DFT results

crystal  symmetry  case  method  remark  result
O at an interstitial site in amorphous In-Ga oxide (In:Ga = 2:1 at. ratio)  -  at a site where it rests at charge 0 as a peroxide ion, with O bonded to Ga at 1.98 Å, In at 2.30 Å, In at 2.32 Å, and O bonded to Ga at 2.13 Å, In at 2.13 Å, Fermi level at the conduction band minimum, against ½O2  HSE06  a learned potential made the glass; not checked against measurements, and a related check on crystals missed; a single hole may be bound too weakly; one site in one model  ΔE_f (charge -1) 0.81 eV
MgO with the sodium chloride structure  -  (111) layer biaxially strained by +2%, R-3m space group, pseudocubic axes a, b, c sorted from shortest to longest  PBEsol on r²SCAN+rVV10 geometries  this method missed its lab check  ε_∞ along a 3.20; bb component of the electronic dielectric tensor 3.20; optical-frequency dielectric constant for E ∥ c 3.20
4H-SiC  P63mc, No. 186  zinc at the silicon position, 4H polytype, charge -1, spin 1/2, on the hexagonal site of Si, about Cs symmetry, nucleus: Si with 4 C at 1.85 to 1.89 Å, 1.85 Å from the atom with the most spin  r²SCAN on HSE06 geometries  the isotropic part lacks core polarization  ²⁹Si isotropic hyperfine coupling constant 21.5 MHz; b(²⁹Si) (A∥ = a + 2b) 0.30 MHz
gaseous SiMe3Cl  -  name: chlorotrimethylsilane  r²SCAN-D4//ωB97X-D3(BJ)  not checked against measurements  ionisation energy (vertical) 10.04 eV; adiabatic ionization energy 9.48 eV
a-SiO2 (4.1 OH/nm²)  -  reaction O-[C5H13O2Si]* + MoOCl4 → O-MoCl4(O[C5H13O2Si])* at a full inhibitor layer of trimethoxy(propyl)silane (bound by Si(nPr)(OMe)3 + H* → SiC5H13O2* + CH4O; 2.8 per nm²), less one molecule per cell,, A = 1.45 nm² per cell  optB88-vdW//r²SCAN+rVV10  not checked against measurements; an unconfirmed saddle; one patch of a glass that a learned potential made; the slab has a lower form  transition-state energy relative to the separated reactants 1.32 eV; activation energy from the adsorbed state 2.55 eV
amorphous indium gallium zinc oxide with an atomic ratio of In:Ga:Zn = 3:1:1  -  Ga atom (bonded to 4 O; 2.72 Å from the defect) at an O vacancy (charge +2; the missing O was bonded to 2 In, 1 Ga and 1 Zn; nearest metals Zn at 2.1 Å, In at 2.5 Å, In at 2.5 Å, Ga at 2.7 Å and In at 3.5 Å)  r2SCAN  not checked against measurements; a learned potential made the glass; includes a lasting rearrangement of the glass; without the cell's charged background, about 0.2 eV higher per unit of positive charge; with the core hole its sign may differ  initial-state Ga 1s core-level binding energy shift relative to the Ga average in the defect-free film -0.03 eV; initial-state Ga 1s core-level binding energy shift relative to the same atom in the defect-free structure 0.10 eV
amorphous indium gallium zinc oxide with an atomic ratio of In:Ga:Zn = 2:3:1  -  O atom (bonded to 2 Ga and 1 Zn at 1.87 to 1.99 Å), melt-quench model no. 2, without defects  HSE06 on r²SCAN geometries  such values missed their lab check; a learned potential made the glass  ¹⁷O quadrupole coupling constant (C_Q) -2.71 MHz
gaseous Ni(CO)2(CNMe)  -  name: dicarbonyl(methyl isocyanide)nickel  ωB97M-V//ωB97X-D3(BJ)  -  energy of the optimised cation relative to the vertically ionised molecule -0.61 eV; energy change of the anion on relaxation from the neutral geometry -0.34 eV
gaseous MoO2Cl(NEtMe)⁻  -  doublet, anion of: chloro(ethylmethylamido)dioxomolybdenum  ωB97X-D3(BJ)  -  angle subtended at Mo by N and O 108 degrees; O–Mo–O valence angle 117 degrees
low-density a-InGaZnO4 (ρ = 5.24 g/cm³)  -  In atom (bonded to 5 O; 3.85 Å from the defect) at an O vacancy holding one H (charge +1; as H on metal; the missing O was bonded to 2 Ga and 1 Zn; nearest metals Ga at 1.8 Å, Ga at 2.1 Å, Zn at 2.7 Å, In at 3.6 Å and In at 3.9 Å)  r2SCAN  such values missed their lab check, which had only other elements; a learned potential made the glass  ¹¹⁵In quadrupolar coupling constant C_Q -212 MHz; asymmetry parameter of the nuclear quadrupole interaction 0.48
gaseous Te(CF3)Cl⁻  -  doublet, anion of: chloro(trifluoromethyl)tellurium  ωB97X-D3(BJ)  -  distance between the tellurium and carbon atoms 2.203 Å; distance between the tellurium and chlorine atoms 2.732 Å; angle subtended at Te by C and Cl 141 degrees
atomic Ti adsorbed on Si-terminated C49-TiSi2(021) (axes a < c < b)  -  -  rev-vdW-DF2  this method missed its lab check  E_f vs. bulk Ti -0.47 eV
La adatom on the Si-terminated LaSi2(001) surface (ThSi2 structure)  -  bulk-terminated, minimum-surface-energy termination  RPBE  not checked against measurements; this ideal face wouldn't be stable in equilibrium  effective formation energy, measured from the perfectly stoichiometric bulk crystal at 300 °C 1.91 eV
pristine (100) surface of TiN  -  reaction Ru(EtCp)(dmpd) → Ru(EtCp)* + dmpd* (Ru(EtCp)(dmpd) = (2,4-dimethylpentadienyl)(ethylcyclopentadienyl)ruthenium) at a full inhibitor layer of aniline (bound by aniline → C6H6N* + ½ H2; 4.5 per nm²), less one molecule per cell,, A = 1.78 nm² per cell  r²SCAN+rVV10  not checked against measurements; a structure isn't fully relaxed; from a constrained structure, not a true saddle; its electronic state is in doubt; the inhibitors move aside, over an unknown barrier  activation energy from the adsorbed state 4.33 eV
the aqueous cleavage of the Si-N bond of Si(NH2)3-NHCH3 (a cluster model of SiCN) by water  -  3 further explicit waters, in pure water, associative path  ωB97M-V/SMD//B3LYP-D4  this method missed its lab check  ΔG_RC relative to isolated reactants (T = 25 °C) 9.1 kJ mol⁻¹; G_rel of the 1st TS (forming Si–O bond, 25 °C, zero at separated reactants) 63.3 kJ mol⁻¹; G_rel of the intermediate (adduct, 25 °C, separated reactants as reference) -11.3 kJ mol⁻¹; Gibbs free energy of TS2 (Si–N bond cleavage) relative to the separated reactants at 25 °C -6.2 kJ mol⁻¹; G(product complex) − G(separated reactants) at 25 °C -59.3 kJ mol⁻¹
amorphous In-Zn oxide (In:Zn = 5:1)  -  In atom (bonded to 6 O; 3.24 Å from the defect) at an O vacancy (charge +2; the missing O was bonded to 3 In; nearest metals In at 2.0 Å, In at 2.3 Å, In at 2.7 Å, In at 3.2 Å and In at 3.3 Å)  LAK on r²SCAN geometries  such values missed their lab check, which had only other elements; a learned potential made the glass  ¹¹⁵In quadrupolar coupling constant C_Q 304 MHz
O-vacancy defect near the SiO2/Si(001) interface, structure 2  -  1.4 Å into the amorphous SiO2 from interface 1, total charge 0, reaction: Si-Si + H2O → Si-OH + H-Si  RPBE  one path at one site in one model; not checked against measurements  TS energy referenced to the separated reactants, neutral site and gas-phase H2O 1.92 eV; final-state energy on the reaction path, measured from the unreacted neutral site and isolated H2O -0.19 eV
CuAl2  I4/mcm  free-standing 0.83 nm diameter [001] nanowire, 18 atoms per repeat, as Al12Cu6, 300 K, current along the wire, by projection on atomic spheres  r2SCAN  -  G_undercoordinated/G_total (ballistic) 77.0 %
amorphous indium gallium zinc oxide with an atomic ratio of In:Ga:Zn = 3:1:2  -  Zn atom (bonded to 4 O; 3.76 Å from the defect) at an O vacancy holding one H (charge -1; as H on metal; the missing O was bonded to 1 In, 1 Ga and 2 Zn; nearest metals Zn at 1.9 Å, Ga at 1.9 Å, Zn at 2.4 Å, In at 3.2 Å and Ga at 3.4 Å)  r2SCAN  not checked against measurements; a learned potential made the glass; it may ionize in a larger cell; metals trap two of the electrons, and in HSE06 such forms are almost never as stable as charge +1; without the cell's charged background, about 0.2 eV higher per unit of positive charge; with the core hole its sign may differ  initial-state Zn 1s core-level binding energy shift relative to the Zn average in the defect-free film -0.04 eV; initial-state Zn 1s core-level binding energy shift relative to the same atom in the defect-free structure 0.15 eV
the aqueous cleavage of the Ge-O bond of Ge(OH)2F-OGe(OH)3 (a cluster model of GeO2) by water  -  3 further explicit waters, in pure water, associative path  ωB97M-V/C-PCM//B3LYP-D4  this method missed its lab check; the change with temperature is unreliable  decadic logarithm of the Eyring–Polanyi rate per bond in s⁻¹ at 80 °C in neat water 8.6; decadic logarithm of the Eyring–Polanyi rate per bond in s⁻¹ at 160 °C in neat water 7.5
gas-phase reaction Mg(NEtMe)2 + NH3 → Mg(NH2)(NEtMe) + HNEtMe  -  -  ωB97M-V//PBE0-D3(BJ)  not checked against measurements  enthalpy of reaction at 298 K -4.0 kJ mol⁻¹; Δ_rG (298 K, 1 bar) -17 kJ mol⁻¹; Δ_rG (500 K, 1 bar) -27 kJ mol⁻¹; Δ_rG (700 K, 1 bar) -38 kJ mol⁻¹
Zn2Ta  P63/mmc, No. 194  r2SCAN lattice parameters and atomic positions  r²SCAN + SOC + Boltzmann transport with a constant mean free path  the same calculation in r2SCAN missed its lab check; the mean Hall coefficient's sign depends on the scattering that is assumed  ordinary Hall coefficient for B ∥ a and ω_cτ ≪ 1 at 295 K (R_H < 0 for electrons) 6.81 ×10⁻¹⁰ m³/C; low-field ordinary R_H (295 K, H ∥ c) -4.17 ×10⁻¹⁰ m³/C; direction-averaged ordinary low-field Hall coefficient R_H at 295 K (negative for electrons) 3.15 ×10⁻¹⁰ m³/C
Ru  P63/mmc, No. 194  F adatom on the (0001) surface, (01-19) vicinal, no reconstruction, terraces averaging 10.5 Å in width separated by alternating A- and B-type steps, for the close-packed A-step with a square microfacet, coverage of one F per 8.1 Å of step  RPBE on rescaled PBEsol geometries  not checked against measurements  step binding energy (most stable step site vs. most stable terrace site, positive if the step is favored) 0.56 eV; change in step line energy upon F segregation from the terrace to the step edge -69 meV/Å; log₁₀ of the step/terrace Boltzmann population ratio per site at 25 °C (lowest-energy site of each, dilute limit) 9.5; log₁₀ of the step/terrace Boltzmann population ratio per site at 200 °C (lowest-energy site of each, dilute limit) 6.0; log₁₀ of the step/terrace Boltzmann population ratio per site at 400 °C (lowest-energy site of each, dilute limit) 4.2
Mo on Te's site beside a vacancy of Te across the layer in free-standing monolayer 2H-MoTe2  -  -  rev-vdW-DF2  its spin or shape changed in this method; such values missed their lab check  double acceptor level (-/2-) above E_v 1.36 eV; double acceptor level (-/2-) below E_c -0.25 eV; vacuum-aligned ε(-1/-2) -3.72 eV
defect complex of an oxygen vacancy and an added hydrogen atom near the a-Al2O3/a-In3GaZn2O8 heterointerface  -  1.3 Å into the a-In3GaZn2O8 from interface 1  HSE06  one site in one model; shallow levels aren't counted; the passivant doesn't stay bonded at the defect; includes a wider rearrangement of the stack  most stable charge state over the full E_F range of the a-In3GaZn2O8 bandgap 3 e
the reactant complex of the gas-phase reaction Hf(CH3)2Cp2 + HOSiH2OSiH2OH → Hf(OSiH2OSiH2OH)(CH3)Cp2 + CH4  -  singlet; path: proton relay through the neighboring OH; second reactant: a molecular model of a pair of neighbouring silanols; surface modeled: silica  ωB97X-D3(BJ)  -  r(Hf–O) for the bond made in the reaction 3.98 Å; Mayer bond order of the Hf–O bond formed in the reaction 0.03; r(H–C) for the bond made in the reaction 2.51 Å; Mayer bond order of the H–C bond formed in the reaction 0.05; r(H–O) for the bond made in the reaction 4.27 Å; Mayer bond order of the H–O bond formed in the reaction 0.00
monolayer BN on a polar monolayer of CuBiP2Se6  -  √7×√7 on 1×1 cells, rotated by 19°, the polar layer strained to fit, the polar layer's dipole towards BN, which lies on its side with the Cu  r²SCAN+rVV10  not checked against measurements  interlayer binding energy per unit area 15.45 meV/Å²; interlayer spacing d (between the facing atomic planes) 3.440 Å; change in electrostatic potential from the vacuum below to the vacuum above 0.436 V; number of electrons transferred per unit area from the polar layer to BN -5.83 ×10¹² cm⁻²
LuAl3  Pm-3m, No. 221  aluminum vacancy defect  PBEsol + dilute-defect thermodynamics  not checked against measurements  low-T effective defect formation energy, E_f^eff, for the on-stoichiometry crystal 1.35 eV
the gas-phase dissociative electron attachment e⁻ + tBu-dad → (CH3)3CNCHCHN⁻ + tBu  -  parent molecule: 1,4-di-tert-butyl-1,4-diazabutadiene  PBE0-D3(BJ)//ωB97X-D3(BJ)  not checked against measurements  thermodynamic threshold energy at 0 K 2.11 eV
an isolated pair of neutral Ar and Kr atoms  -  lowest electronic state found, relative to the separate atoms  scalar-relativistic LDA  the same calculation in r2SCAN missed its lab check on noble gases' repulsion below 80 eV  E_int at R = 0.5 Å 1238.0 eV; E_int at R = 0.6 Å 703.9 eV; E_int at R = 0.7 Å 439.6 eV; E_int at R = 0.8 Å 290.5 eV; E_int at R = 0.9 Å 196.4 eV; E_int at R = 1 Å 133.5 eV
CoAl  Pm-3m  free-standing 0.64 nm diameter [111] nanowire, 14 atoms per repeat, as Al7Co7  r²SCAN on rescaled PBEsol geometries  this method missed its lab check on elements' work functions  work function 4.35 eV
amorphous indium gallium zinc oxide with an atomic ratio of In:Ga:Zn = 1:1:2  -  Zn atom (bonded to 4 O; 3.46 Å from the defect) at an O vacancy (charge 0; the missing O was bonded to 1 In, 1 Ga and 2 Zn; nearest metals Ga at 1.7 Å, Zn at 1.7 Å, In at 1.8 Å, Zn at 2.3 Å and In at 3.4 Å)  r2SCAN  not checked against measurements; a learned potential made the glass; with the core hole its sign may differ  initial-state Zn 1s core-level binding energy shift relative to the Zn average in the defect-free film -0.13 eV; initial-state Zn 1s core-level binding energy shift relative to the same atom in the defect-free structure 0.04 eV